Simulation summary

crystal, system, method, remark, result
"loss of the CH3C(CH)C(CH2)CH3 ligand from Ru(CH3C(CH)C(CH2)CH3)* to the Ru(0001) surface, leaving Ru*", -, harmonic transition-state theory on RPBE//rev-vdW-DF2, -, "log₁₀ of the forward rate constant kf (s⁻¹) at 200 °C 7.5; log₁₀ of the forward rate constant kf (s⁻¹) at 300 °C 8.3; log₁₀ of the forward rate constant kf (s⁻¹) at 400 °C 9.0; log10 of the reverse rate constant in s⁻¹ at 300 °C, per site at unit coverages 7.0"
clean W(110) surface, "bis(ethylcyclopentadienyl)ruthenium adsorbed on a full inhibitor layer of butanal (bound by butanal → C4H7O* + ½ H2; 4.0 per nm²), less one molecule per cell,, 1.48 nm² supercell, gas pressure 10 Pa", transition-state theory on optB88-vdW//r2SCAN+rVV10, not checked against measurements; with estimated vibrations, "log₁₀ of the equilibrium fractional surface coverage of the undissociated molecule at 250 °C, reactions excluded -4.6"